According to rSCAN, CdZnSSe (R3m, No. 160) (remark: doubtful: it includes the strain energy of another functional's geometry) has a ΔH$_{f}$ of -0.77 eV per atom.

According to DFT-PBEsol, Zn$_{5}$Se$_{2}$Te$_{3}$ (Cm, No. 8) has a V/N of 25.6 Å3/atom.

At the DFT-PBE level, Nb$_{2}$GeAs (P6$_{3}$/mmc, No. 194) shows a N(E) within ~0.2 eV of E$_{F}$ of 0.544 states/eV per atom.

At the DFT-PBE level, W$_{4}$S$_{7}$Se (P3m1, No. 156) (under an applied pressure of 1 GPa) shows a direction-averaged hole mass m$_{h}$ (harmonic mean) of 0.749 m₀.

According to DFT-PBE, TiZrO$_{4}$ (P-4m2, No. 115) has a ΔH$_{f}$ of -3.11 eV per atom. When TiZrO4 (Pbcn) is measured, the formation enthalpy is -2024.1 kJ/mol (298 K).

According to optB86b-vdW, TaNb$_{2}$AsO$_{10}$ (Pm, No. 6) has a direction-averaged hole mass m$_{h}$ (harmonic mean) of 1.720 m₀.

At the DFT-PBEsol level, an atomically thin sheet of WZrS$_{4}$ (ΔL/L$_{0}$ = +1% along the in-plane direction orthogonal to a shortest lattice vector, other dimensions clamped) shows a N(E) within ~0.2 eV of E$_{F}$ of 0.574 states/eV per atom.

At the DFT-PBEsol level, Fe2PtPd3Ni2 (Amm2) (+1.2% uniaxial strain along [010]) shows a calculated energy band gap of 0.00 eV.

At the AM05 level, InGaAlAs3 (P3m1) shows a calculated E$_{g}$^dir of 0.206 eV.

According to DFT-PBEsol, Sn$_{2}$SSe (P4/mmm, No. 123) (-0.8% axial strain in the [100] direction) (remark: without LO-TO splitting) has an ω$_{max}$(Γ) of 98 cm^-1.

According to DFT-PBEsol, NaBiSn2O6 (P4/mmm) has a lowest optical phonon frequency at Γ (imaginary shown as negative) of -147.5 cm^-1.

At the GFN1-xTB (tight binding) level, B20 CoSi ((111) plane strained biaxially by +0.5%) shows a V/N of 11.5 Å3/atom.

At the DFT-PBE level, RuAg (Cmmm, No. 65) shows a N(E) within ~0.2 eV of E$_{F}$ of 1.072 states/eV per atom, a ⟨v$_{F}$⟩ of 4.371 10⁵ m/s, a spin polarization near the Fermi level of 9.62 % and a largest local spin magnetic moment μ$_{spin}$ of 0.841 μB.

According to DFT-PBEsol, Ba$_{2}$TiSnO$_{6}$ (P4/mmm, No. 123) has a calculated E$_{g}$^dir of 2.104 eV.

According to MACE-MPA-0 (machine-learned potential), WMo$_{3}$ (P4/mmm, No. 123) ((001) plane strained biaxially by -0.75%) has a V/N of 15.6 Å3/atom.

At the DFT-r2SCAN level, RbKH2 (P4/mmm) shows a calculated density of 2.106 g/cm^3, an avg. NN distance r$_{NN}$ of 2.921 Å, a cell parameter a of 4.132 Å, a cell parameter along the c axis of 5.848 Å and a ⟨d⟩ from the K site to its 6 NNs of 2.922 Å.